DFT results

- MnFeAu2 [I4/mmm], (112) face, slab: large: DFT (r2SCAN) r2SCAN-calculated carbon adsorption energy ΔE_C 3.25 eV, r2SCAN-calculated oxygen adsorption energy ΔE_O -0.43 eV, difference in adsorption energies (C minus O) at the r²SCAN level 3.68 eV
- Ba2Zr2TiO8 [Cm]: DFT (r2SCAN) bulk elastic modulus 152 GPa
- PbIn16Se7S16 [Cmm2]: HSEsol theoretical fundamental gap including spin–orbit effects 1.81 eV, formation energy ΔEcp relative to the most competing phases 79 meV atom⁻¹
- Rh3Al [I4/mmm], (110) face: DFT (r2SCAN) γ_surf 2.32 J/m^2